First-principles data

iodine adatom on Si-terminated PtSi(011) (lattice axes b < a < c) bearing 17.7 preadsorbed Pt atoms per square nanometre (surface cell area 1.58 nm²) was studied in rev-vdW-DF2, where its total net Bader charge summed over the adsorbate atoms equals 0.08 e, its ΔWF on adsorption equals -0.16 eV and its upper end of the adsorbate's harmonic vibrational spectrum equals 117 cm^-1.
Within rev-vdW-DF2, the reaction Rh(cyclo[CH2CHCHCHCHCH])(MeCp)* → Rh(MeCp)* + cyclo[CH2CHCHCHCHCH]* on Rh(100) (remark: this method missed its lab check; a bond is so stretched that an adsorbate may be little more than its pieces; the barrier may be too low, as DFT didn't follow the whole path) is found to have a transition-state energy relative to the adsorbed reactant of 0.36 eV.
The recoil ejection of W from the surface of initially bare W(110), then modified (added Cl: 7.1 per nm²) (kick along the outward normal to the W atom, which has 10 W-W and 2 W-Cl bonds to the surface and lies 1.93 Å below the highest atom, 0.85 nm² cell at 0 K, one trajectory after a recoil of 13.18 eV, the departing fragment being the kicked atoms with any ligands that hung on them, less any that have broken away) was studied in r2SCAN molecular dynamics, where its fragment rise at 15.07 fs equals 0.55 Å, its fragment rise at 31.36 fs equals 1.08 Å, its fragment rise at 47.26 fs equals 1.53 Å, its fragment rise at 69.23 fs equals 2.06 Å, its fragment rise at 95 fs equals 2.58 Å and its fragment rise at 121.79 fs equals 3.03 Å.
Within ωB97M-V//ωB97X-D3(BJ), the gas-phase abstraction WO2Cl2 + SiCl3 → WO2Cl + SiCl4 is found to have an Eckart tunneling correction factor for the highest transition state at 100 °C of 1, an Eckart tunneling correction factor for the highest transition state at 200 °C of 1, an Eckart tunneling correction factor for the highest transition state at 300 °C of 1 and an Eckart tunneling correction factor for the highest transition state at 400 °C of 1.
the surface reaction cyclo[C(CH2)CCHCHCH]* -> cyclo[C(CH2)CCCHCH]* + H* on the (110) face of D0₂₃ ZrAl3, Al-terminated was studied in harmonic transition-state theory on optB88-vdW//rev-vdW-DF2 (remark: the same calculation in rev-vdW-DF2 missed its lab check on barriers), where its base-10 logarithm of the forward reaction rate constant in s⁻¹ at 200 °C equals 0.9, its base-10 logarithm of the forward reaction rate constant in s⁻¹ at 300 °C equals 3.0, its base-10 logarithm of the forward reaction rate constant in s⁻¹ at 400 °C equals 4.5 and its log₁₀(k_−1/s⁻¹), reverse step, per site with θ = 1 for each reacting adsorbate, T = 300 °C equals 0.4.
Within rev-vdW-DF2, RuF5 adsorbed on Al-terminated RuAl(100) precovered with 11.2 F per nm² (1.07 nm² cell) (remark: this method missed its lab check on clean surfaces; the surface itself rearranges; the layer rearranges into a higher form than its reference, and a lower one may exist; it may split as it lands) is found to have an E_ads − E_ads(clean surface), positive if weaker of 3.79 eV.
Within r2SCAN-D4//ωB97X-D3(BJ), the exit-channel complex of the gas-phase Ti(CH3)Br3 + Al(CH3)3 → Ti(CH3)2Br2 + Al(CH3)2Br ligand exchange (S = 0) (remark: not checked against measurements) is found to have a H_rel (298 K, separated reactants as zero) of -48.1 kJ/mol.
Within rev-vdW-DF2//r2SCAN+rVV10, the etch step (*Si)SiCl3 + Cl(g) → *Si• + SiCl4(g) (Cl• breaking the last Si-Si back bond; once the site has reacted with 2 HCl) on Si(100)-(2×1), with one H on each dimer atom (1.18 nm² cell) (remark: r2SCAN+rVV10 missed its lab check on barriers; a barrierless path may exist; semilocal DFT tends to lower or remove radicals' barriers; the path was followed in a higher electronic state) is found to have an intrinsic barrier from the adsorbed state of 0.17 eV and an activation energy of the reverse reaction, measured from the adsorbed products of 2.26 eV.
the aqueous cleavage of the Si-N bond of Si(CH2SiH3)(OH)2-NHSiH3 (a cluster model of SiCN) by F⁻ with NH4⁺ (3 further explicit waters, etchant at 1 mol/L, its parts already together, associative path) was studied in ωB97M-V/SMD//B3LYP-D4 (remark: this method missed its lab check), where its electronic energy change from the isolated reactants to intermediate 3 (adduct) equals -36.3 kJ/mol, its Eel(TS4, Si–N cleavage) − Eel(separated reactants) equals -34.8 kJ/mol and its Eel(product complex) − Eel(separated reactants) equals -67.8 kJ/mol.
gaseous AsMe2(NiPr2) (name: (diisopropylamino)dimethylarsine) was studied in PBE0-D3(BJ)//ωB97X-D3(BJ) (remark: not checked against measurements), where its vertical IP equals 7.29 eV.
an O vacancy with added 2 H near the interface of amorphous Al2O3 on amorphous SiO2 (2.6 Å into the amorphous Al2O3 from interface 1) was studied in r2SCAN (remark: one site in one model; the passivant doesn't stay bonded at the defect; this method missed its lab check), where its H-H bond length (charge state +2) equals 0.751 Å, its harmonic H-H stretch wavenumber (charge state +2) equals 4261 cm-1, its anharmonic H-H stretch wavenumber (charge state +2) equals 4015 cm-1, its harmonic D-D stretch wavenumber (charge state +2) equals 3014 cm-1 and its anharmonic D-D stretch wavenumber (charge state +2) equals 2890 cm-1.
Within r2SCAN, Ni on Ti's site in TiSi2 (Cmcm) (rich limits set by the pure elements or spontaneous vacancies, ignoring other compounds) (remark: not checked against measurements) is found to have a defect formation energy of dissolved Ni, Ti-rich chemical potentials, bulk Ni reference of 2.34 eV and a defect formation energy of dissolved Ni, Si-rich chemical potentials, bulk Ni reference of 0.93 eV.